[r2SCAN+U] La2MgNiO6 in R-3: calculated least direct gap = 1.79 eV
[r2SCAN+rVV10] La₅Ni₂Rh₃ in Immm, orthorhombic: density = 7.93 g/cm³, energy above competing phases = 36 meV/atom, cohesive energy = 5.39 eV/atom, states at Fermi level = 0.51 per eV per atom
[our DFT code (PBEsol)] HfO2: monoclinic HfO2 with 1 C, 1 F and 3 H added, and 1 O removed, structure cc5368: energy from the start = -2.69 eV
[r2SCAN meta-GGA] CsRb₃Nb₄Cl₂₄ in P2, monoclinic: net magnetic moment = 0.0 μB per atom
[r2SCAN meta-GGA] HgAl₂S₄ in Fd-3m, cubic: calculated least direct gap = 1.75 eV
[r2SCAN meta-GGA] parkerite-type Pd₃Bi₂Se₂, (001) facet: work function = 4.6 eV
[r2SCAN meta-GGA] AcThB₂C₂ in P-1, triclinic: density = 8.29 g/cm³, energy above competing phases = 30 meV/atom, cohesive energy = 6.62 eV/atom, states at Fermi level = 0.34 per eV per atom
[RPBE] Pd₈In₂Po in P4/mmm, tetragonal, (001) facet: adsorption energy of C by RPBE = 1.63 eV, adsorption energy of CO by RPBE = -1.25 eV, adsorption energy of C less that of CO by RPBE = 2.89 eV
[PBE hop and exchange barriers with kinetic Monte Carlo] Ag on Pd(100), at 250 K and 0.2 ML/s: atoms swapped into the seed = 0.0 %
[VASP (PBEsol)] GaP with C doping at a level of 10^17 cm⁻³ (growth conditions: 900 °C, anion share 0): log10 of the holes per cm³ = 16.98, supersaturation = 0.203 eV
[VASP (PBEsol)] Si_(1−x)Ge_x (x = 39%) doped with 10^19.33 cm⁻³ Ga and grown at 900 °C: log10 of the holes per cm³ = 19.33, log10 of the solubility per cm³ = 20.56, supersaturation = -0.432 eV
[r2SCAN meta-GGA] MgO: MgO with 2 B, 1 C and 2 O added, and 2 Mg removed, structure d3b9c0: energy from the start = -12.41 eV